r²SCAN run on Sc₃AlO₆ in Cmc2₁, no. 36 (remark: signs depend on the cell's orientation) finished: piezoelectric matrix element e15 (stress-charge form) = 0.44 C/m², piezoelectric matrix element e24 (stress-charge form) = 0.51 C/m², piezoelectric matrix element e31 (stress-charge form) = -0.12 C/m², piezoelectric matrix element e32 (stress-charge form) = -0.33 C/m², piezoelectric matrix element e33 (stress-charge form) = 0.59 C/m²
r²SCAN+U and HSE06 run on CoV₅O₁₂ in P1, no. 1 (remark: signs depend on the cell's orientation) finished: piezoelectric matrix element e31 (stress-charge form) = -0.02 C/m², piezoelectric matrix element e32 (stress-charge form) = 0.05 C/m², piezoelectric matrix element e33 (stress-charge form) = -0.33 C/m², piezoelectric matrix element e34 (stress-charge form) = 0.03 C/m², piezoelectric matrix element e35 (stress-charge form) = -0.07 C/m², piezoelectric matrix element e36 (stress-charge form) = 0.03 C/m²
r²SCAN run on Nb2RuPdSn2 in I-42d (remark: signs depend on the cell's orientation) finished: piezoelectric matrix element e14 (stress-charge form) = 0.94 C/m², piezoelectric matrix element e36 (stress-charge form) = 1.04 C/m²
r²SCAN+U and HSE06 run on MgCr₂Ge₄O₁₂ in C2, no. 5 (remark: signs depend on the cell's orientation) finished: piezoelectric matrix element e14 (stress-charge form) = 0.01 C/m², piezoelectric matrix element e16 (stress-charge form) = -0.15 C/m², piezoelectric matrix element e21 (stress-charge form) = -0.33 C/m², piezoelectric matrix element e22 (stress-charge form) = 0.13 C/m², piezoelectric matrix element e23 (stress-charge form) = 0.44 C/m², piezoelectric matrix element e25 (stress-charge form) = 0.05 C/m²